Q: What does PBEsol give for Sc3InO [Pm-3m]?
A: The bulk modulus is 108 GPa.

Task: estimate the PET-OMat-S (machine-learned potential) result for HgIn2PbBr4 [C2/m].
Answer: bulk modulus 10 GPa

Q: What does PBEsol give for MoSiB4 [Immm]?
A: The bulk modulus is 245 GPa.

Q: What does PBEsol give for ordered AlP0.6Sb0.4 [I-4m2]?
A: The bulk modulus is 71 GPa.

Task: estimate the HSE06 result for AgLi5 [P-62m].
Answer: bulk modulus 20 GPa

Q: What does PBEsol give for InSbO4 (indium antimonate) [I41/amd]?
A: The bulk modulus is 142 GPa.

Q: What does PBEsol give for Al3IrHf3Si2 [P-62m]?
A: The bulk modulus is 155 GPa.

Q: What does PBEsol give for Sc2SbSe [P4/mmm]?
A: The bulk modulus is 79 GPa.

Q: What does PET-OMat-S (machine-learned potential) give for VFePt2 [P4/mmm]?
A: The bulk modulus is 131 GPa.

Q: What does PBEsol give for Bi2Au2RbCs3 [Pm]?
A: The bulk modulus is 13 GPa.

Task: estimate the PET-OMAD-S (machine-learned potential) result for CaSrBa2S4 [P2/m].
Answer: bulk modulus 48 GPa

Task: estimate the PBEsol result for MoW2TaP4 [P-6m2].
Answer: bulk modulus 241 GPa

Q: What does PET-MAD-S 1.6 (machine-learned potential) give for PtCu2Zn3 [P4/mmm]?
A: The bulk modulus is 126 GPa.

Task: estimate the PBEsol result for Co2B (dicobalt boride) [C2/m].
Answer: bulk modulus 274 GPa

Task: estimate the SevenNet-l3i5+D3(BJ) (machine-learned potential) result for Sr2HFCl2 [P-4m2].
Answer: bulk modulus 45 GPa

Task: estimate the LDA result for ordered Zn0.8Hg0.2O [I4/m].
Answer: bulk modulus 195 GPa

Task: estimate the PBEsol result for Cr3MnW2 [Amm2].
Answer: bulk modulus 292 GPa

Q: What does PET-OMat-S (machine-learned potential) give for ZrPt2Ge3 [Pm] (remark: doubtful: it relaxed to a cell whose proportions differ from the given one's by over 8%)?
A: The bulk modulus is 105 GPa.

Task: estimate the PBEsol result for CdBe2S2Se [Cmc21].
Answer: bulk modulus 79 GPa

Task: estimate the rVV10 result for HfRe3S6Te2 [P3m1].
Answer: bulk modulus 42 GPa

Task: estimate the BEEF-vdW result for CdZr2Al [P4/mmm].
Answer: bulk modulus 91 GPa

Task: estimate the PBEsol result for Pt2B [Pnnm].
Answer: bulk modulus 254 GPa

Task: estimate the PET-OMAD-S (machine-learned potential) result for GaAg3 [Pm-3m].
Answer: bulk modulus 99 GPa

Task: estimate the rVV10 result for ZrSb2O6F2 [P-3m1].
Answer: bulk modulus 45 GPa